DFT results

Bi<sub>6</sub>GeTe<sub>10</sub> (No. 166), free holes by HSE06 + spin-orbit coupling → S at carrier concentration 1e+21 cm⁻³ and T = 300 K 4 uV/K
CaP<sub>2</sub>N<sub>4</sub> (No. 9) by r2SCAN → RMS atomic displacement (N, a axis, 298 K) 0.070 Å, N rms displacement from equilibrium along b, ⟨u_b²⟩^(1/2), at 298 K 0.078 Å, r.m.s. amplitude of thermal vibration of N along the c-axis at T = 298 K 0.072 Å
Al<sub>9</sub>Pd<sub>3</sub>Y (No. 155) by r2SCAN → mean Bader effective charge Q<sub>B</sub> of Pd -4.07 e
SrS2O7 (P-1), electrons by r2SCAN + spin-orbit coupling → S at carrier concentration 1e+21 cm⁻³ and T = 600 K -34 uV/K
HgAg<sub>2</sub>IBr<sub>3</sub> (No. 8) by r2SCAN+rVV10 → principal EFG component V<sub>zz</sub> at the Hg site -31.0 ×10²¹ V/m², quadrupole asymmetry parameter for mercury 0.04, absolute value of eQV_zz/h at the mercury nucleus 290 MHz, highest Hg NQR frequency 145 MHz
IrAg<sub>6</sub>F<sub>12</sub> (No. 148) by r2SCAN → Ir-site μ<sub>spin</sub> magnitude (incl. SOC) 0.10 μ_B, total spin mag. moment incl. SO coupling 2.02 μB per formula unit
Ba<sub>2</sub>ScCmO<sub>6</sub> (No. 225) by r2SCAN → lowest plasmon energy ħω_pl 1.14 eV, spectral width of the transmission window above the plasmon 0.00 eV
BaLa2Ir (R3m) by r2SCAN → DOS at the Fermi level 0.68 per eV per atom, bare Sommerfeld coefficient 6.44 mJ/(mol K²)
Eu<sub>2</sub>TeF<sub>2</sub> (No. 139) by r2SCAN + spin-orbit coupling → Eu orbital magnetic moment (spin quantization axis along c) -0.012 μ_B, Te orbital magnetic moment (spin quantization axis along c) 0.005 μ_B, Eu orbital moment for magnetization along the a axis -0.028 μ_B, Te orbital moment for magnetization along the a axis 0.005 μ_B
Tl<sub>2</sub>Hg<sub>3</sub>S<sub>2</sub> (No. 65) by r2SCAN+rVV10 → principal EFG component V<sub>zz</sub> at the Tl site 1.23 ×10²¹ V/m², quadrupole asymmetry parameter for thallium 0.35
SrAu2SiTe4 (#23) by r2SCAN+rVV10 → absolute value of eQV_zz/h at the gold nucleus 472 MHz, highest Au NQR frequency 236 MHz
CdCu<sub>2</sub>GeTe<sub>3</sub>Se (No. 8) by r2SCAN+rVV10 → single-axis rms displacement u<sub>rms</sub> (Cu, 298 K) 0.136 Å, single-axis rms displacement u<sub>rms</sub> (Cd, 298 K) 0.135 Å, single-axis rms displacement u<sub>rms</sub> (Ge, 298 K) 0.102 Å, single-axis rms displacement u<sub>rms</sub> (Te, 298 K) 0.109 Å, single-axis rms displacement u<sub>rms</sub> (Se, 298 K) 0.109 Å
HgTe (mercury telluride) (No. 154) by r2SCAN + spin-orbit coupling (remark: The undoped crystal's own electrons and holes change the coefficient by 10 μV/K or more up to 10¹⁸ per cm³ at 600 K and up to 10¹⁹ at 900 K, and the second set's often at heavier doping and lower temperature too. Those values, of which some even have their sign reversed, hang on the gap, and on giving electrons and holes the same relaxation time. r2SCAN usually makes a gap too narrow. HSE06 gives these bands a gap of 0.89 eV) → thermopower S (undoped, T = 300 K) -711 uV/K
Cd<sub>4</sub>Te<sub>3</sub>Se (No. 160) by r2SCAN+rVV10 → single-axis rms displacement u<sub>rms</sub> (Cd, 298 K) 0.163 Å, single-axis rms displacement u<sub>rms</sub> (Te, 298 K) 0.146 Å, single-axis rms displacement u<sub>rms</sub> (Se, 298 K) 0.135 Å
Pt<sub>4</sub>Ir<sub>2</sub>W (No. 12), Mössbauer hyperfine parameters of 193Ir by r2SCAN → QS(Ir) -1.23 mm/s, principal EFG component V<sub>zz</sub> at the Ir site -7.97 ×10²¹ V/m², quadrupole asymmetry parameter for iridium 0.15
BiFeO<sub>3</sub> (bismuth ferrite) (No. 148) by r2SCAN + spin-orbit coupling → iron orbital moment m<sub>orb</sub> for the [−0.01 1 0.17] spin direction 0.019 μ_B, oxygen orbital moment m<sub>orb</sub> for the [−0.01 1 0.17] spin direction -0.007 μ_B, iron orbital moment m<sub>orb</sub> for the [1 0.49 0.01] spin direction 0.014 μ_B
β-sodium bisulfate, neutral S vacancy, sulfur-rich environment by r2SCAN → E<sub>f</sub> 8.17 eV
Co2Ni8Ge (C2/m) by r2SCAN + spin-orbit coupling → MAE/V 0.39 MJ/m³, anisotropy energy E<sub>ani</sub> 0.029 meV per magnetic atom, anisotropy field 1.2 T, magnetic hardness parameter √(K/(μ₀M_s²)) 0.86, upper bound on (BH)_max 130 kJ/m³
In24Sn5 (I-43m) by r2SCAN → energy above the ground-state hull 65 meV per atom
RuCoLa<sub>3</sub> (No. 11) by r2SCAN → AFM–PM transition temperature T<sub>N</sub> 166 K
SnCeOS<sub>2</sub> (No. 129) by r2SCAN → average interband contribution to Im(ε) in the 800–2500 nm range 3.6
MnAg<sub>4</sub>Se<sub>4</sub> (No. 121) by r2SCAN + spin-orbit coupling → Mn orbital magnetic moment (spin quantization axis along c) 0.016 μ_B, Se orbital magnetic moment (spin quantization axis along c) 0.006 μ_B, Mn orbital moment for magnetization along the a axis 0.030 μ_B, Se orbital moment for magnetization along the a axis 0.013 μ_B
ZnMgLa<sub>2</sub>Te<sub>5</sub> (No. 36), Mn-on-Mg substitution, optimal growth conditions for forming the defect by r2SCAN+rVV10 with HSE06 band edges → defect formation energy at mid-gap 0.06 eV
Fr2CuF8 (I4/mmm) by r2SCAN → effective hole mass along the crystallographic c axis 7.7 m_e